{"formula": "rock-salt SnTe", "case": "Mg on the Sn site, 1 in every 16 substituted", "xc": "DFT-PBEsol", "calculated gap between filled and empty levels [eV]": 0.000}
{"formula": "NbRu5", "sg": "Cmmm", "case": "(100) surface, 3.8 Å film", "xc": "vdW-DF3-opt1", "density of states within about 0.2 eV of the Fermi level [states/eV per atom]": 1.622}
{"formula": "Co2Cu2Al", "sg": "I4/mmm", "case": "(101) surface, 8.2 Å film", "xc": "DFT-HSE06", "calculated band gap [eV]": 0.00}
{"formula": "Ta5Mo2", "sg": "C2/m", "case": "(001) surface, 14.3 Å thick film", "xc": "optB88-vdW", "work function [eV]": 4.05}
{"formula": "La2Ir3CoSi4", "sg": "P-4m2", "case": "neutral Si vacancy (next to 2 Co, 2 Ir and 1 Si), vs. pure elements, 30 atoms/cell", "xc": "DFT-PBEsol", "formation energy [eV]": 3.52}
{"formula": "ScNi2Sb", "sg": "Fm-3m", "case": "(110) surface, 4.4 Å thick film", "xc": "DFT-PBEsol", "surface energy [J/m2]": 1.25}
{"formula": "Nb2Mn3Al", "sg": "P63/mmc", "xc": "DFT-PBEsol", "density of states within about 0.4 eV of the Fermi level [states/eV per atom]": 1.172, "spin polarisation near the Fermi level [%]": 39.51, "largest spin moment on one atom [μB]": 0.668}
{"formula": "PdSn", "sg": "P63/mmc", "case": "(10-10) surface, 3.5 Å thick film", "xc": "DFT-r2SCAN", "surface energy [J/m2]": 0.97}
{"formula": "Hf3NbMo2N6", "sg": "R3", "case": "W on the Nb site, 1 in every 4 substituted", "xc": "DFT-r2SCAN", "lattice constant a [Å]": 5.148, "lattice constant c [Å]": 17.33, "mean distance from the doped site to its 6 nearest neighbours [Å]": 2.211, "change in volume per atom [%]": -0.384}
{"formula": "MnAlSi", "sg": "P4/nmm", "xc": "MACE-MPA-0 (machine-learned potential)", "lowest optical phonon at the zone centre (negative if imaginary) [cm⁻¹]": 160.0}
{"formula": "Ba2CaSeO6", "sg": "Fm-3m", "case": "(110) surface, 8.7 Å thick film", "xc": "DFT-HSE06", "ionization energy [eV]": 5.96}
{"formula": "SrRuGe3", "sg": "I4mm", "xc": "DFT-r2SCAN", "volume [Å³/atom]": 20.3}
{"formula": "AgCu3In", "sg": "P-1", "case": "neutral In vacancy, vs. pure elements, 30 atoms/cell", "xc": "SG4", "remark": "doubtful: it includes the strain energy of another functional's geometry", "formation energy [eV]": 1.73}
{"formula": "NbV2", "sg": "P63/mmc", "case": "Mn substituting for V (6-fold site), 1 in 24", "xc": "DFT-PBEsol", "density of states within about 0.4 eV of the Fermi level [states/eV per atom]": 0.953}
{"formula": "Rb2Li2ZnCdSe4", "sg": "C222", "xc": "DFT-PBEsol", "longitudinal speed of sound in a polycrystal [km/s]": 3.212, "transverse speed of sound in a polycrystal [km/s]": 1.840, "elastic Debye temperature [K]": 208.3}
{"formula": "Y2CuAgSe4", "sg": "Pm", "xc": "DFT-HSE06", "calculated band gap [eV]": 2.32}